Relaxed structures from a DFT study of interstitial F in amorphous In-Zn oxide (In:Zn = 5:1)

They can include metastable forms and reference structures, such as a clean host or a free molecule. Learned potentials proposed many of the starting structures, and made any amorphous part.

A periodic cell (In60O102Zn12), relaxed in r2SCAN:
174
Lattice="13.2563 0 0 0 13.2563 0 0 0 13.2563" pbc="T T T"
In 7.959 5.398 0.025
O 2.295 1.973 0.111
Zn 6.113 3.003 0.086
O 3.034 12.43 0.072
In 11.823 6.139 0.244
O 9.923 1.521 0.271
In 1.508 8.294 0.535
In 1.057 3.703 0.732
O 10.658 11.96 0.673
In 11.792 0.695 0.866
In 4.014 5.555 0.866
O 7.251 7.232 0.93
O 11.231 8.146 0.924
O 3.005 9.801 0.897
In 4.082 0.845 1.018
O 0.047 9.925 1.042
O 0.48 13.052 1.048
O 7.739 3.545 1.134
O 9.771 5.899 1.091
Zn 9.2 8.058 1.224
In 1.561 11.331 1.322
In 6.423 11.063 1.591
O 3.022 7.192 1.72
O 13.019 2.321 1.775
O 5.02 2.599 1.871
O 13.079 5.151 2.005
In 9.291 2.292 2.113
O 2.475 4.37 2.206
O 5.245 12.699 2.266
O 5.324 5.43 2.438
O 0.742 7.836 2.686
In 3.572 9.044 2.729
O 10.715 0.669 2.81
Zn 1.521 6.036 2.768
In 12.177 8.745 2.752
O 7.939 11.811 2.789
In 10.025 11.836 2.829
In 0.867 0.833 2.868
O 2.911 1.054 2.852
In 6.569 3.683 2.936
In 6.556 7.055 2.92
O 5.678 9.308 2.928
O 10.425 9.822 3.017
O 8.58 7.754 3.143
O 10.322 3.785 3.185
In 9.594 5.772 3.194
O 2.581 11.118 3.162
In 12.366 3.656 3.313
O 7.709 1.913 3.396
In 3.599 3.093 3.352
O 13.134 12.417 3.683
In 6.864 0.077 3.795
O 7.635 5.298 3.842
In 3.878 12.62 4.002
O 11.135 7.081 4.055
O 13.197 1.905 4.47
O 2.737 8.813 4.587
O 5.222 3.704 4.664
Zn 0.97 7.918 4.714
In 9.66 8.697 4.68
O 12.98 9.478 4.703
In 1.139 11.116 4.745
In 11.689 0.336 4.795
O 1.983 6.101 4.83
O 5.076 0.826 4.941
O 5.664 7.172 4.876
O 5.607 11.585 4.912
O 10.387 11.993 4.92
In 6.033 9.552 5.092
O 2.595 2.856 5.237
O 12.598 4.582 5.241
O 2.31 12.798 5.36
In 3.69 7.274 5.547
In 6.414 5.122 5.695
O 8.026 9.665 5.668
O 7.943 13.229 5.655
In 1.341 4.399 5.956
In 11.58 6.305 6.007
In 1.345 1.19 6.099
O 8.135 3.787 6.086
O 10.682 1.721 6.202
In 4.475 2.349 6.254
O 9.566 6.917 6.282
In 9.052 11.439 6.406
In 8.425 1.82 6.549
Zn 11.791 3.287 6.644
O 4.654 9.105 6.604
O 10.461 9.492 6.591
O 13.182 7.471 6.734
O 1.316 10.422 6.715
In 5.977 12.788 6.684
O 12.908 13.105 6.654
In 12.557 9.534 6.83
O 6.314 1.577 7.21
O 0.332 2.715 7.195
O 7.024 6.29 7.291
O 5.012 3.984 7.429
In 8.88 5.128 7.428
O 11.022 4.841 7.549
O 3.657 6.85 7.542
O 2.864 1.384 7.764
In 8.925 8.297 7.757
O 1.785 4.922 7.858
In 3.144 10.107 7.861
O 7.442 11.848 7.9
Zn 0.648 12.01 7.918
In 11.279 0.616 7.95
O 4.653 11.743 7.967
In 5.569 7.698 8.093
O 10.183 12.051 8.164
In 1.165 6.855 8.422
O 7.143 8.937 8.517
O 9.284 1.4 8.555
In 3.73 5.062 8.658
O 12.659 10.596 8.675
In 1.229 2.116 9.046
In 5.904 2.699 8.984
O 7.715 3.768 9.002
O 1.771 8.747 9.083
O 2.115 11.606 9.119
O 9.213 6.299 9.174
O 12.806 0.772 9.314
In 6.146 10.683 9.278
O 4.544 9.225 9.388
In 3.701 13.057 9.389
O 9.894 8.931 9.483
In 8.545 12.843 9.454
O 5.447 6.189 9.663
In 10.852 10.691 9.745
O 5.505 0.851 9.757
In 11.104 5.437 9.803
O 13.018 6.133 9.756
In 7.409 5.618 10.115
O 4.4 3.727 10.222
O 2.603 6.207 10.15
O 10.944 3.395 10.252
In 8.993 2.716 10.415
In 0.75 10.249 10.41
O 7.776 11.171 10.499
O 2.45 1.018 10.602
In 3.304 8.103 10.611
O 1.13 3.374 10.658
O 4.884 11.787 10.906
O 10.343 12.456 10.913
Zn 12.182 13.108 10.925
O 8.079 0.924 11.113
In 1.017 5.443 11.344
In 9.518 7.975 11.258
O 11.993 9.732 11.258
Zn 12.432 2.937 11.379
Zn 4.662 5.506 11.358
Zn 6.089 0.147 11.528
In 3.236 2.747 11.631
O 8.155 4.261 11.566
O 7.619 7.122 11.586
O 0.358 11.953 11.554
O 10.734 6.384 11.664
O 2.27 9.53 11.74
O 12.629 1.239 12.239
In 1.386 0.311 12.346
O 4.369 7.285 12.263
Zn 7.653 10.494 12.258
In 3.959 10.712 12.419
O 5.08 1.58 12.537
O 12.822 4.39 12.622
In 9.146 13.056 12.646
O 2.685 4.652 12.657
O 0.475 6.937 12.748
Zn 6.138 7.901 12.739
O 9.215 9.409 12.832
O 5.673 4.845 12.879
O 5.894 9.891 13.117
O 7.278 12.278 13.147
In 11.427 10.076 13.194

A periodic cell (FIn60O102Zn12, charge -1), relaxed in r2SCAN:
175
Lattice="13.2563 0 0 0 13.2563 0 0 0 13.2563" pbc="T T T"
Zn 6.149 3.012 0.041
O 2.322 1.97 0.12
O 3.059 12.41 0.087
In 11.856 6.148 0.191
O 9.946 1.515 0.285
In 1.528 8.307 0.495
O 10.671 11.967 0.683
In 1.074 3.682 0.754
O 7.329 7.258 0.842
In 11.826 0.707 0.935
In 4.047 5.514 0.872
O 11.267 8.158 0.901
In 4.119 0.854 0.998
O 9.817 5.889 1.042
O 3.045 9.817 0.953
O 0.054 9.938 0.999
O 7.766 3.56 1.132
Zn 9.254 8.052 1.125
O 0.52 13.064 1.125
In 1.576 11.319 1.342
O 3.051 7.175 1.641
In 6.458 11.072 1.589
O 13.084 2.304 1.84
O 5.05 2.653 1.864
O 13.103 5.162 1.99
In 9.294 2.321 2.116
O 2.507 4.38 2.211
O 5.277 12.715 2.274
O 5.394 5.508 2.418
O 0.82 7.9 2.633
Zn 1.53 6.059 2.732
In 12.224 8.743 2.73
In 3.676 8.97 2.679
O 10.684 0.728 2.825
O 2.95 1.081 2.777
In 6.646 7.149 2.813
O 7.969 11.855 2.786
In 10.068 11.868 2.835
In 6.597 3.756 2.923
O 5.758 9.38 2.854
In 0.909 0.777 3.005
O 10.522 9.874 3.04
In 9.67 5.82 3.142
O 8.67 7.814 3.059
O 10.346 3.816 3.18
O 2.528 11.111 3.205
In 3.602 3.074 3.337
In 12.391 3.672 3.317
O 7.707 1.969 3.422
O 12.937 12.409 3.644
In 6.881 0.11 3.791
O 7.71 5.372 3.798
O 11.212 7.106 3.977
In 3.863 12.616 3.961
O 13.149 1.94 4.51
O 2.967 8.771 4.544
Zn 1.15 8.032 4.645
In 9.703 8.735 4.644
O 5.265 3.864 4.66
O 1.96 6.149 4.748
O 5.755 7.338 4.712
O 13.055 9.443 4.732
In 1.023 11.215 4.727
In 11.61 0.403 4.829
O 5.068 0.824 4.921
O 10.294 12.072 4.924
O 5.52 11.554 4.95
O 2.08 13.05 4.984
In 5.984 9.523 5.093
O 2.641 2.851 5.247
O 12.653 4.601 5.235
In 6.487 5.445 5.607
In 3.744 7.154 5.559
O 7.878 0.007 5.679
O 7.997 9.617 5.689
In 1.415 4.438 5.926
In 11.64 6.333 5.942
In 1.245 1.25 6.145
In 4.696 2.495 6.108
O 10.629 1.811 6.245
O 7.992 3.868 6.151
O 9.661 6.966 6.183
In 8.99 11.446 6.392
O 10.433 9.601 6.526
In 8.379 1.88 6.575
O 12.786 13.153 6.647
Zn 11.864 3.3 6.668
O 4.723 8.924 6.672
O 1.325 10.603 6.708
In 5.915 12.783 6.709
O 4.686 5.871 6.881
In 12.532 9.646 6.854
O 12.904 7.58 6.95
F 2.378 7.92 7.052
O 6.309 1.602 7.225
O 7.314 6.541 7.224
O 0.429 2.851 7.275
In 8.975 5.191 7.345
O 11.059 4.853 7.519
In 8.823 8.343 7.612
O 1.929 5.275 7.67
O 4.024 3.013 7.945
In 3.064 9.932 7.853
O 4.574 11.646 7.933
O 7.37 11.806 7.879
O 2.108 0.526 7.955
In 11.198 0.581 7.955
Zn 0.807 12.132 7.984
In 5.645 7.602 8.095
O 10.088 12.035 8.172
In 0.955 6.91 8.457
O 9.208 1.366 8.553
In 3.745 4.959 8.628
O 7.132 8.918 8.638
O 12.653 10.738 8.67
O 7.506 3.634 9.041
In 1.129 1.948 9.146
In 5.743 2.491 9.127
O 9.212 6.135 9.214
O 1.557 8.666 9.344
O 9.916 8.862 9.34
O 4.452 9.049 9.335
In 6.059 10.617 9.259
O 2.15 11.323 9.29
O 12.602 0.834 9.42
In 3.607 12.841 9.476
In 8.463 12.801 9.451
O 5.45 6.079 9.559
O 5.487 0.582 9.741
In 10.816 10.661 9.691
In 11.081 5.353 9.829
O 13.023 5.904 9.784
In 7.393 5.489 10.105
O 2.679 6.128 10.122
O 10.899 3.324 10.274
In 8.932 2.661 10.372
O 4.505 3.746 10.414
In 0.684 10.232 10.488
O 7.691 11.152 10.485
O 2.49 0.939 10.683
O 1.184 3.307 10.668
In 3.189 8.076 10.658
O 4.857 11.627 10.922
O 10.293 12.389 10.93
Zn 12.114 13.074 11.005
O 8.051 0.882 11.121
In 9.488 7.944 11.129
O 11.93 9.706 11.226
In 1.072 5.381 11.345
Zn 4.669 5.527 11.347
Zn 12.379 2.899 11.416
O 7.607 7.065 11.506
Zn 6.095 0.021 11.563
In 3.21 2.733 11.634
O 8.173 4.192 11.581
O 10.733 6.399 11.643
O 0.307 11.945 11.631
O 2.221 9.486 11.87
O 4.397 7.293 12.219
Zn 7.657 10.462 12.234
O 12.637 1.222 12.295
In 1.385 0.289 12.411
O 5.157 1.532 12.539
In 3.957 10.642 12.474
O 12.837 4.354 12.621
O 2.678 4.64 12.689
O 0.505 6.917 12.708
Zn 6.171 7.893 12.666
O 9.234 9.38 12.741
In 9.157 13.06 12.658
O 5.722 4.873 12.887
O 5.925 9.863 13.12
O 7.287 12.252 13.137
In 7.999 5.391 13.248
In 11.425 10.089 13.169

A periodic cell (FIn60O102Zn12, charge -1), relaxed in HSE06:
175
Lattice="13.2563 0 0 0 13.2563 0 0 0 13.2563" pbc="T T T"
Zn 6.144 3.003 0.048
O 2.317 1.964 0.115
O 3.047 12.399 0.114
In 11.855 6.16 0.161
O 9.944 1.486 0.308
In 1.513 8.309 0.49
O 10.675 11.942 0.693
In 1.068 3.678 0.762
O 7.331 7.233 0.844
In 4.044 5.455 0.893
O 11.275 8.165 0.907
In 11.828 0.695 0.954
In 4.113 0.854 1.008
O 9.826 5.893 1.022
O 3.029 9.807 0.972
O 0.059 9.941 0.993
O 7.766 3.572 1.143
Zn 9.257 8.035 1.099
O 0.513 13.05 1.14
In 1.575 11.312 1.37
O 3.051 7.145 1.587
In 6.47 11.094 1.6
O 13.092 2.296 1.848
O 5.04 2.662 1.882
O 13.12 5.135 2
In 9.296 2.318 2.115
O 2.524 4.363 2.209
O 5.28 12.719 2.286
O 5.415 5.517 2.415
O 0.808 7.885 2.602
In 3.767 8.875 2.597
Zn 1.529 6.042 2.734
In 12.224 8.738 2.735
O 10.685 0.721 2.826
O 2.943 1.086 2.779
In 6.687 7.127 2.827
O 5.797 9.378 2.847
O 7.967 11.87 2.808
In 10.06 11.868 2.845
In 6.596 3.76 2.925
In 0.91 0.781 3.012
O 8.695 7.803 3.05
O 10.362 3.817 3.15
In 9.685 5.814 3.118
O 10.548 9.886 3.079
O 2.499 11.165 3.222
In 3.6 3.062 3.348
In 12.399 3.666 3.321
O 7.698 1.968 3.386
O 12.94 12.44 3.673
In 6.883 0.127 3.802
O 7.734 5.36 3.808
O 11.205 7.095 3.983
In 3.862 12.62 3.968
O 13.145 1.949 4.512
O 3.058 8.755 4.455
Zn 1.229 8.084 4.572
In 9.701 8.735 4.641
O 5.284 3.866 4.667
O 1.987 6.162 4.738
O 5.774 7.337 4.704
O 13.094 9.444 4.725
In 1.021 11.256 4.736
In 11.605 0.423 4.834
O 5.07 0.826 4.916
O 10.278 12.11 4.924
O 5.506 11.552 4.97
O 2.091 13.082 5.005
In 5.976 9.525 5.087
O 2.648 2.876 5.25
O 12.677 4.619 5.231
In 6.49 5.45 5.612
In 3.756 7.172 5.562
O 7.872 0.037 5.688
O 7.997 9.634 5.673
In 1.433 4.462 5.925
In 11.652 6.342 5.939
In 4.713 2.494 6.1
In 1.24 1.269 6.156
O 7.985 3.875 6.214
O 9.683 7.008 6.202
O 10.63 1.816 6.266
In 8.99 11.467 6.383
O 10.436 9.629 6.505
In 8.362 1.889 6.631
Zn 11.879 3.31 6.663
O 4.719 8.916 6.663
O 1.332 10.616 6.691
In 5.922 12.777 6.713
O 12.781 13.176 6.652
In 12.538 9.64 6.832
O 4.693 5.904 6.884
O 12.834 7.589 7.018
F 2.31 7.98 6.969
O 6.286 1.584 7.237
O 7.324 6.562 7.202
O 0.449 2.87 7.279
In 8.995 5.244 7.322
O 11.06 4.868 7.496
O 1.948 5.333 7.649
In 8.816 8.399 7.586
In 3.072 9.934 7.839
In 11.185 0.571 7.948
O 4.051 3.062 7.913
O 4.581 11.653 7.944
O 7.384 11.815 7.873
O 2.08 0.536 7.973
Zn 0.813 12.126 7.964
In 5.659 7.599 8.094
O 10.095 12.023 8.178
In 0.936 6.922 8.458
O 9.203 1.346 8.565
In 3.745 4.979 8.623
O 7.12 8.943 8.604
O 12.661 10.716 8.651
In 5.696 2.48 9.134
O 7.459 3.578 9.101
In 1.088 1.933 9.158
O 9.203 6.074 9.23
In 6.04 10.624 9.248
O 1.571 8.653 9.344
O 9.879 8.876 9.344
O 4.45 9.039 9.309
O 2.157 11.306 9.266
O 12.549 0.869 9.427
O 5.465 6.06 9.546
In 3.585 12.83 9.498
In 8.484 12.774 9.46
In 10.846 10.638 9.681
O 5.432 0.591 9.76
In 11.085 5.339 9.827
O 13.028 5.883 9.777
In 7.386 5.448 10.117
O 2.686 6.122 10.139
O 10.865 3.334 10.311
In 8.911 2.647 10.386
O 4.454 3.733 10.412
In 0.707 10.233 10.48
O 7.617 11.188 10.496
In 3.2 8.078 10.645
O 2.461 0.931 10.694
O 1.159 3.299 10.664
O 4.821 11.615 10.934
O 10.295 12.346 10.934
Zn 12.114 13.069 11.003
O 8.074 0.855 11.123
In 9.463 7.919 11.107
O 11.963 9.729 11.225
In 1.066 5.378 11.345
Zn 4.641 5.525 11.343
Zn 12.355 2.892 11.444
O 7.606 7.039 11.5
Zn 6.091 0.007 11.553
In 3.156 2.735 11.621
O 8.161 4.178 11.604
O 10.753 6.423 11.616
O 0.336 11.962 11.586
O 2.235 9.478 11.867
O 4.414 7.312 12.178
Zn 7.654 10.454 12.233
O 12.623 1.205 12.314
In 1.378 0.278 12.433
In 3.947 10.641 12.497
O 5.177 1.496 12.576
O 12.837 4.36 12.63
O 2.65 4.628 12.697
O 0.5 6.917 12.705
Zn 6.174 7.887 12.67
O 9.236 9.353 12.71
In 9.175 13.044 12.661
O 5.687 4.857 12.887
O 5.913 9.873 13.146
In 11.432 10.077 13.161
O 7.336 12.221 13.165
In 7.991 5.379 13.253

A periodic cell (In60O102Zn12), relaxed in r2SCAN:
174
Lattice="13.2563 0 0 0 13.2563 0 0 0 13.2563" pbc="T T T"
In 7.997 5.449 0
O 2.375 1.989 0.073
O 3.115 12.42 0.118
O 10.055 1.577 0.22
In 11.89 6.147 0.195
In 1.53 8.291 0.44
In 1.103 3.635 0.726
O 10.686 11.964 0.684
O 7.332 7.311 0.883
O 11.284 8.165 0.884
O 3.047 9.78 0.933
In 11.864 0.626 0.992
In 4.184 0.923 1.007
In 4.034 5.432 0.966
O 9.828 5.905 1.03
O 0.075 9.943 0.963
O 7.805 3.601 1.115
Zn 9.27 8.072 1.132
O 0.579 13.056 1.146
In 1.617 11.302 1.347
O 3.014 7.143 1.614
In 6.452 11.06 1.632
O 13.101 2.293 1.847
O 5.006 2.72 1.888
O 13.082 5.154 1.908
In 9.32 2.361 2.072
O 2.467 4.346 2.223
O 5.3 12.735 2.305
O 5.355 5.565 2.518
O 0.806 7.911 2.612
Zn 1.501 6.06 2.671
In 12.219 8.772 2.709
In 3.609 8.924 2.712
O 10.653 0.729 2.81
O 2.972 1.073 2.776
O 7.947 11.841 2.847
In 6.578 3.785 2.863
In 6.634 7.19 2.86
O 5.695 9.362 2.893
In 10.04 11.871 2.851
In 0.937 0.789 3.034
O 10.504 9.882 3.023
In 9.669 5.828 3.141
O 8.674 7.82 3.07
O 10.372 3.833 3.157
O 2.543 11.051 3.231
In 12.411 3.688 3.304
O 7.726 2.01 3.377
In 3.594 3.07 3.374
O 12.918 12.436 3.634
In 6.889 0.18 3.759
O 7.708 5.383 3.788
O 11.215 7.126 3.979
In 3.863 12.602 3.972
O 13.148 1.963 4.525
Zn 1.096 8.001 4.62
O 2.936 8.634 4.603
In 9.696 8.748 4.638
O 5.291 3.85 4.667
O 1.92 6.096 4.671
O 13.042 9.473 4.704
In 1.007 11.235 4.713
In 11.606 0.427 4.828
O 5.742 7.341 4.789
O 5.071 0.803 4.95
O 10.3 12.086 4.938
O 5.395 11.473 5.05
O 2.053 13.079 4.961
O 12.635 4.622 5.234
In 5.885 9.469 5.169
O 2.64 2.876 5.282
In 6.536 5.424 5.624
In 3.695 6.968 5.597
O 7.864 0.024 5.655
O 7.957 9.619 5.689
In 11.657 6.362 5.947
In 1.401 4.475 5.954
In 4.693 2.519 6.122
O 8.068 3.891 6.142
In 1.252 1.298 6.162
O 9.69 6.965 6.218
O 10.643 1.826 6.258
In 8.967 11.459 6.379
O 10.434 9.606 6.511
In 8.387 1.895 6.559
Zn 11.867 3.323 6.658
O 4.454 8.76 6.735
O 1.345 10.605 6.685
In 5.912 12.801 6.694
O 12.798 13.192 6.663
O 13.059 7.603 6.843
In 12.538 9.666 6.822
O 4.781 5.785 6.915
O 6.317 1.633 7.213
O 0.475 2.97 7.285
O 7.347 6.56 7.264
In 8.991 5.201 7.404
O 2.186 5.733 7.38
O 11.087 4.87 7.57
In 8.794 8.372 7.577
In 3.098 10.04 7.878
O 7.375 11.849 7.882
Zn 0.819 12.162 7.949
O 2.089 0.569 7.964
In 11.2 0.591 7.965
O 3.998 3.029 7.969
O 4.583 11.688 7.956
In 5.629 7.586 8.105
O 10.105 12.031 8.162
In 0.942 6.933 8.504
O 7.082 8.984 8.52
O 9.196 1.367 8.551
O 12.663 10.739 8.65
In 3.663 4.926 8.732
O 7.524 3.681 8.976
In 5.754 2.522 9.088
O 1.697 8.746 9.089
In 1.138 2.007 9.189
O 9.191 6.072 9.32
O 9.898 8.842 9.329
In 6.078 10.664 9.287
O 2.144 11.398 9.29
O 12.579 0.964 9.439
O 4.517 9.15 9.371
In 8.496 12.786 9.455
In 3.607 12.904 9.488
O 5.392 6.151 9.611
O 5.47 0.636 9.75
O 13.049 5.821 9.737
In 10.821 10.641 9.681
In 11.096 5.315 9.839
In 7.311 5.458 10.124
O 2.599 6.257 10.053
O 1.853 3.616 10.206
In 8.816 2.643 10.34
O 10.74 3.347 10.427
In 0.713 10.271 10.439
O 4.725 3.801 10.476
O 7.731 11.135 10.493
In 3.254 8.128 10.611
O 2.466 0.977 10.703
O 4.871 11.686 10.949
O 10.335 12.398 10.917
Zn 12.158 13.103 10.982
O 8.04 0.848 11.13
In 9.492 7.886 11.108
O 11.986 9.7 11.187
In 1.122 5.319 11.315
Zn 4.692 5.587 11.441
Zn 6.103 0.034 11.565
In 3.343 2.748 11.596
O 7.63 6.983 11.565
O 0.337 11.973 11.611
O 7.857 4.018 11.655
O 10.767 6.362 11.651
Zn 11.835 2.812 11.84
O 2.206 9.49 11.805
O 4.402 7.383 12.198
O 12.653 1.203 12.345
Zn 7.695 10.478 12.264
In 1.433 0.283 12.438
O 5.232 1.583 12.538
O 12.897 4.259 12.528
In 3.978 10.648 12.479
O 2.732 4.647 12.672
O 0.517 6.872 12.665
Zn 6.161 7.911 12.725
O 9.27 9.357 12.701
In 9.204 13.077 12.658
Zn 6.387 3.094 12.953
O 5.72 4.96 12.987
O 5.945 9.893 13.139
In 11.447 10.082 13.131
O 7.357 12.247 13.184

A periodic cell (In60O102Zn12), relaxed in HSE06:
174
Lattice="13.2563 0 0 0 13.2563 0 0 0 13.2563" pbc="T T T"
In 7.984 5.441 0.001
O 2.359 1.987 0.08
O 3.098 12.418 0.132
In 11.887 6.154 0.183
O 10.02 1.535 0.261
In 1.517 8.296 0.447
In 1.097 3.644 0.74
O 10.693 11.943 0.694
O 7.327 7.294 0.879
O 11.289 8.174 0.89
O 3.022 9.784 0.928
In 11.853 0.627 0.999
In 4.171 0.929 1.013
In 4.032 5.418 0.974
O 9.827 5.914 1.015
O 0.079 9.947 0.963
O 7.8 3.62 1.13
Zn 9.27 8.057 1.11
O 0.559 13.051 1.151
In 1.608 11.309 1.358
O 3.026 7.147 1.594
In 6.463 11.09 1.63
O 13.105 2.292 1.853
O 4.995 2.718 1.912
O 13.09 5.139 1.929
In 9.311 2.357 2.08
O 2.478 4.346 2.232
O 5.302 12.747 2.311
O 5.373 5.573 2.506
O 0.784 7.891 2.585
In 3.674 8.913 2.647
Zn 1.505 6.051 2.68
In 12.213 8.767 2.715
O 10.665 0.718 2.818
O 2.958 1.076 2.78
In 6.571 3.789 2.865
In 6.665 7.176 2.858
O 5.723 9.38 2.882
O 7.946 11.863 2.858
In 10.032 11.873 2.86
In 0.931 0.791 3.03
O 10.38 3.835 3.131
In 9.676 5.823 3.118
O 8.691 7.814 3.063
O 10.528 9.895 3.062
O 2.538 11.092 3.224
O 7.711 2.009 3.347
In 12.411 3.68 3.307
In 3.586 3.062 3.379
O 12.944 12.45 3.666
In 6.892 0.192 3.773
O 7.726 5.375 3.796
O 11.202 7.114 3.986
In 3.868 12.613 3.973
O 13.149 1.96 4.524
O 2.996 8.65 4.525
Zn 1.158 8.039 4.553
In 9.697 8.747 4.637
O 5.305 3.863 4.676
O 1.957 6.124 4.694
O 13.079 9.471 4.7
In 1.03 11.251 4.719
In 11.612 0.428 4.835
O 5.78 7.36 4.771
O 5.077 0.807 4.947
O 10.287 12.115 4.939
O 2.079 13.085 4.991
In 5.904 9.491 5.149
O 5.399 11.485 5.057
O 12.663 4.631 5.227
O 2.648 2.888 5.278
In 3.745 7.009 5.536
In 6.55 5.426 5.622
O 7.862 0.053 5.667
O 7.973 9.643 5.668
In 11.672 6.362 5.942
In 1.42 4.482 5.956
In 4.71 2.519 6.11
In 1.252 1.298 6.164
O 8.062 3.892 6.201
O 9.717 6.996 6.239
O 10.649 1.821 6.278
In 8.969 11.48 6.375
O 10.446 9.616 6.498
In 8.374 1.899 6.618
Zn 11.883 3.325 6.657
O 4.47 8.776 6.706
O 1.362 10.587 6.672
In 5.918 12.801 6.699
O 12.798 13.195 6.666
In 12.549 9.647 6.806
O 4.776 5.844 6.888
O 13.022 7.596 6.891
O 6.294 1.621 7.225
O 7.359 6.57 7.235
O 0.488 2.961 7.278
In 9.017 5.244 7.38
O 2.153 5.694 7.421
O 11.096 4.881 7.551
In 8.807 8.409 7.564
O 4.021 3.088 7.931
In 3.113 10.031 7.87
O 7.387 11.862 7.877
Zn 0.827 12.144 7.927
O 2.072 0.573 7.976
In 11.193 0.575 7.958
O 4.591 11.69 7.964
In 5.651 7.597 8.083
O 10.112 12.016 8.169
In 0.931 6.921 8.513
O 7.081 9.007 8.47
O 9.195 1.344 8.566
O 12.673 10.703 8.635
In 3.716 4.983 8.682
O 7.477 3.626 9.032
In 5.704 2.519 9.096
O 1.714 8.719 9.085
In 1.103 1.982 9.195
O 9.186 6.019 9.318
O 9.869 8.85 9.345
O 4.525 9.129 9.344
In 6.067 10.665 9.268
O 2.152 11.375 9.265
O 12.539 0.968 9.44
In 8.514 12.759 9.466
In 3.589 12.887 9.503
O 5.426 6.136 9.576
In 10.848 10.619 9.672
O 5.418 0.648 9.756
In 11.094 5.308 9.843
O 13.036 5.847 9.763
In 7.318 5.426 10.132
O 2.624 6.22 10.076
O 1.681 3.536 10.338
In 8.805 2.625 10.355
O 10.716 3.356 10.447
In 0.733 10.272 10.435
O 4.633 3.8 10.458
O 7.676 11.149 10.492
In 3.256 8.122 10.591
O 2.457 0.956 10.712
O 10.329 12.358 10.923
O 4.847 11.677 10.951
Zn 12.152 13.094 10.984
O 8.051 0.823 11.131
In 9.479 7.873 11.108
O 12.011 9.726 11.192
In 1.107 5.328 11.331
Zn 4.654 5.583 11.422
Zn 6.082 0.047 11.543
In 3.273 2.755 11.593
O 10.775 6.381 11.637
O 7.637 6.958 11.56
O 0.362 11.988 11.576
O 7.854 4.009 11.672
Zn 11.881 2.829 11.814
O 2.223 9.483 11.789
O 4.416 7.392 12.156
Zn 7.683 10.468 12.257
In 1.421 0.285 12.449
O 12.626 1.192 12.354
In 3.965 10.656 12.486
O 5.233 1.569 12.564
O 12.877 4.284 12.564
O 2.699 4.648 12.703
O 0.512 6.879 12.678
Zn 6.157 7.908 12.724
O 9.267 9.338 12.684
In 9.21 13.055 12.662
Zn 6.37 3.096 12.966
O 5.687 4.954 12.973
In 11.454 10.075 13.13
O 5.925 9.904 13.158
O 7.399 12.212 13.208
